[LAK on r2SCAN geometries] InGaZnO₄ (amorphous, low density, 5.53 g/cm³), Ga atom (bonded to 4 O at 1.83 to 1.88 Å), defect-free quenched configuration #3 (remark: such values missed their lab check; a learned potential made the glass; the sign means little, as η is near 1): ⁷¹Ga C_Q = 12.0 MHz
[HSE06 on r2SCAN geometries] a-InGaZnO (In:Ga:Zn = 1:1:2), Ga atom (bonded to 4 O; 3.36 Å from the defect) at interstitial H (charge -1; as a hydroxyl; nearest metals Ga at 2.4 Å, In at 2.6 Å, Zn at 2.9 Å, Ga at 3.1 Å and Ga at 3.3 Å) (remark: such values missed their lab check; a learned potential made the glass; metals trap two of the electrons, and in HSE06 such forms are almost never as stable as charge +1; includes a lasting rearrangement of the glass; the sign means little, as η is near 1): ⁷¹Ga C_Q = -8.2 MHz
[r²SCAN] a-InGaZnO (In:Ga:Zn = 1:3:2), Ga atom (bonded to 4 O; 2.81 Å from the defect) at an O vacancy holding one H (charge +1; as H on metal; the missing O was bonded to 1 In and 2 Ga; nearest metals Ga at 1.8 Å, In at 2.1 Å, Ga at 2.8 Å, Ga at 3.2 Å and Ga at 3.2 Å) (remark: such values missed their lab check; a learned potential made the glass): ⁷¹Ga C_Q = -10.1 MHz, EFG asymmetry parameter η = 0.56
[r²SCAN] Ga₂O₃ in the amorphous state, Ga atom (neighbours O at 1.86, 1.89, 1.93, 1.96 and 2.00 Å; nearest metal Ga at 2.86 Å; 3.91 Å from the defect) at interstitial H (charge +1; as a hydroxyl; nearest metals Ga at 2.2 Å, Ga at 2.3 Å, Ga at 2.6 Å, Ga at 2.9 Å and Ga at 2.9 Å) (remark: such values missed their lab check; a learned potential made the glass; includes a lasting rearrangement of the glass): ⁷¹Ga C_Q = -20.7 MHz, EFG asymmetry parameter η = 0.76
[r²SCAN] non-crystalline In-Ga oxide of metal composition In:Ga = 1:1, Ga atom (bonded to 4 O; 3.60 Å from the defect) at an O vacancy holding two H (charge +2; as one H on metal and a hydroxyl; the missing O was bonded to 2 In and 1 Ga; nearest metals Ga at 1.9 Å, In at 2.3 Å, In at 2.3 Å, Ga at 3.6 Å and In at 3.7 Å) (remark: such values missed their lab check; a learned potential made the glass): ⁷¹Ga C_Q = 7.1 MHz, EFG asymmetry parameter η = 0.38
[r²SCAN] a-InGaZnO (In:Ga:Zn = 1:4:1), Ga atom (bonded to 6 O at 1.92 to 2.04 Å), defect-free quenched configuration #2 (remark: such values missed their lab check; a learned potential made the glass): ⁷¹Ga C_Q = -6.4 MHz, EFG asymmetry parameter η = 0.76
[HSE06 on r2SCAN geometries] a-InGaZnO (In:Ga:Zn = 2:2:1), Ga atom (bonded to 6 O; 3.76 Å from the defect) at interstitial H (charge -1; as H on metal; nearest metals Zn at 1.9 Å, In at 1.9 Å, In at 2.1 Å, In at 3.2 Å and In at 3.3 Å) (remark: such values missed their lab check; a learned potential made the glass; usually not the lowest form at this charge): ⁷¹Ga C_Q = 9.3 MHz
[r²SCAN] a-InGaZnO (In:Ga:Zn = 1:2:1), Ga atom (bonded to 4 O; 3.28 Å from the defect) at an O vacancy holding two H (charge +2; as one H on metal and a hydroxyl; the missing O was bonded to 1 In, 2 Ga and 1 Zn; nearest metals Zn at 1.8 Å, In at 2.0 Å, Ga at 2.4 Å, Ga at 2.8 Å and Ga at 3.2 Å) (remark: such values missed their lab check; a learned potential made the glass; includes a lasting rearrangement of the glass): ⁷¹Ga C_Q = 38.7 MHz, EFG asymmetry parameter η = 0.18